Calculated properties

We ran TPSS on ordered W0.6Mo0.4Si2 (I4/mmm, #139) and found that its average DOS within approximately ±0.4 eV of the Fermi level is 0.119 states/eV per atom.
When an Al-on-Ir substitution (Al_{Ir}) in IrNb (P4/mmm, #123) (1 in 16) is calculated with r2SCAN+SOC, the average DOS within approximately ±0.4 eV of the Fermi level is 0.744 states/eV per atom.
When Cd substituting for V in A15 V3Au (Pm-3n) (1 in 24) is calculated with r2SCAN meta-GGA, the average DOS within approximately ±0.4 eV of the Fermi level is 1.218 states/eV per atom.
We ran HSE06 hybrid DFT on neutral antisite Mo on the Se sublattice (Mo_{Se}) (site 7 of 8) in MoWTa2Se8 (P1, #1) (24-atom cell) and found that its average DOS within approximately ±0.4 eV of the Fermi level is 0.235 states/eV per atom.
We ran rVV10 on Ni2Ge (P63/mmc, #194) and found that its average DOS within approximately ±0.4 eV of the Fermi level is 0.628 states/eV per atom.
We ran DFT (PBEsol) on Ni2SnSe3 (P-3m1, #164) and found that its average DOS within approximately ±0.4 eV of the Fermi level is 0.534 states/eV per atom.
We ran OFR2 on a neutral Ta vacancy (site 2 of 2) in MgTa3B8 (P6/mmm) (48-atom cell) and found that its average DOS within approximately ±0.4 eV of the Fermi level is 0.240 states/eV per atom.
When CuRuY (C2/m, #12) is calculated with r2SCAN meta-GGA, the average DOS within approximately ±0.4 eV of the Fermi level is 0.621 states/eV per atom.
We ran HSE06 hybrid DFT on neutral antisite Cu on the Pd sublattice (Cu_{Pd}) (site 2 of 5) in Sn3CuPd12 (P4/mmm, #123) (32-atom cell) and found that its average DOS within approximately ±0.4 eV of the Fermi level is 0.440 states/eV per atom.
When a Sn-on-Bi substitution (Sn_{Bi}) in Bi2ZnZr3Hf3 (P31m, #157) (1 in 12) is calculated with r2SCAN meta-GGA, the average DOS within approximately ±0.4 eV of the Fermi level is 0.565 states/eV per atom.
We ran rVV10 on a Sb-on-Te substitution (Sb_{Te}) (site 7 of 8) in Mo2WNbTe8 (Pm, #6) (1 in 32) and found that its average DOS within approximately ±0.4 eV of the Fermi level is 0.410 states/eV per atom.
When Ba2Pd2LiAgZn2 (Pm) is calculated with r2SCAN+D3(BJ)-ATM, the average DOS within approximately ±0.4 eV of the Fermi level is 0.444 states/eV per atom and the mixing energy relative to BaPdAgZn and BaPdLiZn in the R3m structure is -6.158 meV per atom.
When a Mn-on-Pt substitution (Mn_{Pt}) in In7Pt3 (Im-3m, #229) (1 in 12) is calculated with r2SCAN meta-GGA, the average DOS within approximately ±0.4 eV of the Fermi level is 0.270 states/eV per atom, the spin polarization ratio near the Fermi energy is -15.45 % and the maximum local spin moment is 3.814 μ_B.
When a Cl-on-Se substitution (Cl_{Se}) (6-fold site) in SnNb6Se8 (P-3, #147) (1 in 16) is calculated with DFT (PBEsol) (remark: doubtful: the average over energy may be far from the value at the Fermi level itself, and can even change the other way), the average DOS within approximately ±0.4 eV of the Fermi level is 0.367 states/eV per atom.
We ran DFT (PBEsol) on a neutral W vacancy (Vac_{W}) (15-fold site) in W5V8 (R-3m, #166) (52-atom cell) and found that its average DOS within approximately ±0.4 eV of the Fermi level is 1.009 states/eV per atom.
When NiCu3Te4 (P-43m, #215) is calculated with revTPSS, the average DOS within approximately ±0.4 eV of the Fermi level is 0.719 states/eV per atom.